Within r2SCAN, Hf2IrGa3 (Cm) is found to have a ⟨q_Bader⟩(Hf) of 1.58 e, a ⟨q_Bader⟩(Ir) of -1.93 e and a ⟨q_Bader⟩(Ga) of -0.41 e. TiPd6Hg (P4/mmm) was studied in r2SCAN, where its interband imaginary permittivity ε″ at 3 eV equals 16 and its interband imaginary permittivity ε″ at 5 eV equals 5.8. Within HSE06, Ga2TeS2 (Cc) is found to have a computed band gap Eg of 1.36 eV. NbVCl6 (P-31m) was studied in r²SCAN + SOC, where its m_orb(Nb) for M ∥ c equals -0.003 μ_B, its m_orb(V) for M ∥ c equals -0.026 μ_B, its orbital magnetic moment of niobium with spins along [1 −1 0] equals -0.048 μ_B and its orbital magnetic moment of vanadium with spins along [1 −1 0] equals -0.018 μ_B. copper cadmium germanium selenide (Cu2CdGeSe4) (Pc) was studied in r²SCAN + SOC, where its SO split-off energy equals 0.14 eV, its spin-orbit-induced spin splitting in the valence band equals 0.00 meV, its linear spin-splitting coefficient for holes equals 0.09 eV Å, its magnitude of the conduction-band spin splitting equals 0.00 meV and its CB spin-splitting coefficient α equals 0.16 eV Å. Within r²SCAN+rVV10, K4CeY3S8 (R-3m) is found to have an effective mass of conduction electrons within the a–b plane of 0.65 m_0 and a c-axis electron effective mass of 0.81 m_0. Within r2SCAN, Cu5Au6Al (P2/m) is found to have a Cu 3d partial density of states at the Fermi level per eV per Cu atom of 0.10, an Au 5d partial density of states at the Fermi level per eV per Au atom of 0.085 and an Al 3p partial density of states at the Fermi level per eV per Al atom of 0.41. K2MnBr2Cl2 (Immm) was studied in HSE06, where its computed minimum direct band gap equals 4.95 eV. V2FeGa (F-43m) was studied in r2SCAN, where its Ga 4p PDOS per atom integrated over occupied states equals 2.8 and its mean energy of the filled gallium 4p states measured from the Fermi level equals -3.34 eV. magnesium selenate (MgSeO4) (I-4) was studied in r²SCAN shifted to the HSE06 gap, where its direct optical absorption onset E_onset at 1 μm⁻¹ equals 6.88 eV, its computed absorption onset relative to the band gap equals 0.59 eV, its direct optical absorption onset E_onset at 10 μm⁻¹ equals 7.35 eV, its optical absorption coefficient for vertical transitions at a wavelength of 589 nm equals 0.00 per μm and its theoretical maximum power conversion efficiency of a 0.5 μm thick solar cell from direct absorption equals 0.0 %. Cu3Cr2O8 (P-1) was studied in r²SCAN+U, where its shortest Cr–O bond length equals 1.63 angstrom and its shortest Cu–O bond length equals 1.91 angstrom. Within r²SCAN shifted to the HSE06 gap, ScAlCO (P63mc) is found to have a computed absorption onset relative to the band gap of 1.30 eV, a direct optical absorption onset E_onset at 10 μm⁻¹ of 3.70 eV, an optical absorption coefficient for vertical transitions at a wavelength of 589 nm of 0.00 per μm and a theoretical maximum power conversion efficiency of a 0.5 μm thick solar cell from direct absorption of 0.8 %. K2HfSeS2 (Cmcm) was studied in r²SCAN+rVV10, where its DOS-weighted average of E − E_VBM over occupied S 3p states equals -2.30 eV. CsGdZnTe2Se (Cmcm) was studied in r²SCAN+rVV10, where its magnetic moment equals 0.00 μB/atom. Ta2IrPd (P4/mmm) was studied in r2SCAN, where its formation enthalpy equals -0.48 eV atom⁻¹. NaTiSbO5 (C2/c) was studied in r2SCAN, where its mh at 9° to [001] equals 2.5 m_0, its hole effective mass at 9° from the normal to the bc plane equals 12 m_0 and its m*h,b equals 15 m_0. KNaSe (Pnma) was studied in r²SCAN+rVV10, where its bulk modulus K equals 25 GPa. Within r²SCAN+rVV10 shifted to the HSE06 gap, C5H11GdO8 (P21/m) is found to have a n(0) of 1.57, an optical dielectric constant of 2.48, a refractive index at 589 nm of 1.59, a Δn (long-wavelength limit) of 0.153, a Δn at 589 nm of 0.161 and an Abbe value of 65. Within r2SCAN, RbLiBeH4 (P21/m) is found to have an effective mass of electrons at an angle of 5° to the crystallographic c axis of 0.77 m_0, an effective mass of electrons along the crystallographic b axis of 1.0 m_0 and a conduction-band effective mass 5° off the bc-plane normal of 3.0 m_0. Within r2SCAN, NaBaNdGe3O9 (P212121) is found to have a ⟨q_Bader⟩(Na) of 0.89 e, a ⟨q_Bader⟩(Ba) of 1.68 e, a ⟨q_Bader⟩(Nd) of 2.29 e, a ⟨q_Bader⟩(Ge) of 2.43 e and a ⟨q_Bader⟩(O) of -1.35 e. Within r2SCAN, Sc3Ni4Ge2Si2 (Immm) is found to have an optical absorption per unit volume of a small spherical particle in water between 400 and 700 nm of 15 μm²/μm³ and an optical absorption per unit volume of a small spherical particle in water between 700 and 1350 nm of 4.5 μm²/μm³. tantalum(IV) selenide (TaSe2) (R-3m) was studied in r²SCAN+rVV10, where its L* (CIELAB colour) equals 67, its redness (a*) equals 8, its CIELAB b* (+ yellow, − blue) equals 24 and its CIELAB chroma C* equals 26. NiRhPtZn (I-4m2) was studied in r2SCAN, where its Zn-site Vzz equals -1.51 ×10²¹ V/m², its zinc electric field gradient (EFG) asymmetry parameter equals 0.00, its magnitude of CQ(Zn) equals 4.46 MHz and its highest zero-field quadrupole resonance frequency of the Zn nuclei equals 1.34 MHz. Within r2SCAN, IrAsS (Pca21) is found to have a conduction-band effective mass of 0.68 m_0.